When the reaction OH* + H2S → SH* + H2O (surface group's replacement) on amorphous InGaZnO4 with 6.9 OH per nm² (1.16 nm² cell) is calculated with r2SCAN+rVV10 (remark: one patch of a glass that a learned potential made), the zero-point correction to the adsorption energy before reaction is 0.08 eV.
We ran r2SCAN+rVV10 on the etch step CCl4(g) → CCl3 (near the surface, with no covalent bond to it) + Cl (on 1 Ti), with the surface's Ti-O and Ti-O parted, where the CCl3 is held as a cation (CCl4 breaking its C-Cl bond) on bare anatase TiO2(001) (1.28 nm² cell) (remark: the surface is metastable, as it has a lower form) and found that its zero-point correction to the adsorption energy before reaction is 0.02 eV and its zero-point correction to the reaction energy (from the separated reactants to the product) is 0.04 eV.